DFT results

## B₅P₂AsSb₂ (R3m, no. 160), Sn incorporated on the Sb sublattice (site 2 of 2), substituted fraction x = 1/6
LAK results
remark: doubtful
total magnetic moment per cell: 0.221 μB
maximum spin magnetic moment on a single atom: 0.029 μB

## Cu₂GeSe₃ (Cmc2₁, no. 36), (1 0 0) facet, thickness t = 11.7 Å
r2SCAN+D3(BJ)-ATM results
E_vac − E_VBM: 4.80 eV